Formula, Space group, System, Functional, E_vac − E_F [eV]
RhNi3Al4, P4/mmm, "(110) surface, 4.1 Å thick layer", r2SCAN+rVV10, 4.9
Ta5Sn, Cmmm, "(010) surface, 20.5 Å thick layer", r2SCAN, 5.0